Calculated properties

triclinic (NH₄)₃KSn₄F₁₂ (P1, #1), (101) surface / r2SCAN / surface energy 0.15 J/m²
trigonal KHf₄Nb₈C₈Se₈ (P3m1, #156) / r2SCAN / formation energy from the elements -0.98 eV/atom
trigonal GdHf₁₆Ta(CN₂)₉N₁₈ (P3m1, #156) / r2SCANh / theoretical energy band gap 3.40 eV
orthorhombic CuBeAl₂GeAs₃S₂ (C222, #21) / HSE06 / theoretical energy band gap 1.65 eV
orthorhombic AlTaMoO₆ (Cmmm, #65) / r2SCAN+rVV10 / ρ_calc 7.04 g/cc / formation energy with respect to competing phases 66 meV per atom / cohesive energy Ec 6.74 eV/atom
La16SmIr15O48 (P-1), (11-1) surface / r2SCAN (remark: may be polar) / surface energy 1.49 J/m²
Ba2CaB2N4 (C2/m) / r2SCAN+rVV10 / ρ_calc 4.25 g/cc / formation energy with respect to competing phases -2 meV per atom / cohesive energy Ec 5.59 eV/atom
BaIn2O4 (Fd-3m) / HSE06 / net magnetization 0.00 Bohr magnetons per atom
orthorhombic AgMgPS₄ (Pna2₁, #33) / r2SCAN / net magnetization 0.00 Bohr magnetons per atom
chalcopyrite CuGaS2 (I-42d) / r2SCAN+rVV10 / ρ_calc 4.46 g/cc / formation energy with respect to competing phases -67 meV per atom / cohesive energy Ec 4.04 eV/atom [experiment: density = 4.35 g/cm³ (chalcopyrite)]
Na (P42/mnm), (201) surface / r2SCAN / surface energy 0.24 J/m² [experiment: Na (bcc, Im-3m): mean surface energy = 0.273 J/m² (polycrystal, ultrasonic measurement)]
calcite-type GaBO₃ (R3̄c, #167), neutral O vacancy / r2SCAN / vacancy-induced change in total magnetic moment 0.00 μB
rhombohedral Co₂Ga₂GeSb (R3m, #160) / r2SCAN / volume per atom 15.8 Å³/atom
monoclinic LiCa₃AlAs₂S₂ (P2₁/c, #14), neutral S vacancy / r2SCAN+rVV10 / vacancy-induced change in total magnetic moment 0.00 μB
rhombohedral KCa₄P₂I₃ (R3̄m, #166) / HSE06 / theoretical lowest direct bandgap 2.85 eV
Ca2BiNbO6 (R3) / HSE06 / theoretical lowest direct bandgap 4.19 eV / bandgap calculated with spin–orbit coupling (SOC) 3.61 eV